* uncovered Ru(0001) compared with a SiOCH surrogate, methylated amorphous SiO₂ carrying 2.8 Si-bound CH₃ and 1.4 OH per nm², initial uptake of (1-ethyl-1,4-cyclohexadiene)(ethylbenzene)ruthenium after the inhibitor acetic acid (100 Pa; a layer with a one-molecule gap in each cell wherever it stays, which leaves SiOCH with none), precursor at 10 Pa: transition-state theory on rev-vdW-DF2//r²SCAN+rVV10 (no better than guessing on published processes) (remark: this method missed its lab check on sticking probabilities; first steps on ideal surfaces, not a film's selectivity; one patch of a glass that a learned potential made; the limits are for a further step that takes 1 s or no time; the slab may have a lower form; this approach missed its lab check on selectivity; uptake on Ru(0001) is rough; uptake on SiOCH may be too low) lower limit of log10 of the uptake rate on Ru(0001) over that on SiOCH (150 °C) -17.5, lower limit of log10 of the uptake rate on Ru(0001) over that on SiOCH (250 °C) -13.7, lower limit of log10 of the uptake rate on Ru(0001) over that on SiOCH (350 °C) -11.2, upper limit of log10 of the uptake rate on Ru(0001) over that on SiOCH (150 °C) -15.0, upper limit of log10 of the uptake rate on Ru(0001) over that on SiOCH (250 °C) -9.1, upper limit of log10 of the uptake rate on Ru(0001) over that on SiOCH (350 °C) -5.8